a-InGaZnO4 model prepared by cooling at 270 K/ps, O atom (bonded to 1 In and 3 Zn; 2.95 Å from the defect) at an O vacancy holding one H (charge -1; as H on metal; the missing O was bonded to 1 In, 1 Ga and 2 Zn; nearest metals Ga at 1.9 Å, In at 2.2 Å, Zn at 2.2 Å, Zn at 2.7 Å and Zn at 3.6 Å); r2SCAN (remark: not checked against measurements; a learned potential made the glass; it may ionize in a larger cell; metals trap two of the electrons, and in HSE06 such forms are almost never as stable as charge +1; without the cell's charged background, about 0.2 eV higher per unit of positive charge; with the core hole its sign may differ); initial-state O 1s core-level shift (CLS) from the mean O binding energy in the defect-free film 0.32 eV; initial-state O 1s core-level binding energy shift relative to the same atom in the defect-free structure 0.24 eV
amorphous In-Ga-Zn-O (In:Ga:Zn = 4:1:1), O atom (neighbours Ga at 1.80 Å (which has 4 O), Ga at 1.92 Å (5 O), In at 2.11 Å (5 O); 3.92 Å from the defect) at interstitial H (charge -1; as H on metal; nearest metals In at 1.8 Å, Zn at 2.1 Å, In at 2.6 Å, Zn at 2.8 Å and In at 3.0 Å); r2SCAN (remark: not checked against measurements; a learned potential made the glass; usually not the lowest form at this charge; without the cell's charged background, about 0.2 eV higher per unit of positive charge; with the core hole its sign may differ); initial-state O 1s core-level shift (CLS) from the mean O binding energy in the defect-free film -0.29 eV; initial-state O 1s core-level binding energy shift relative to the same atom in the defect-free structure -0.51 eV
amorphous In-Ga-Zn-O (In:Ga:Zn = 4:2:3), O atom (bonded to 2 In and 1 Zn; 3.24 Å from the defect) at an O vacancy (charge 0; the missing O was bonded to 1 In, 1 Ga and 1 Zn; nearest metals Ga at 1.6 Å, Zn at 1.7 Å, In at 2.3 Å, In at 3.0 Å and Zn at 3.1 Å); r2SCAN (remark: not checked against measurements; a learned potential made the glass; with the core hole its sign may differ); initial-state O 1s core-level shift (CLS) from the mean O binding energy in the defect-free film 0.11 eV; initial-state O 1s core-level binding energy shift relative to the same atom in the defect-free structure 0.20 eV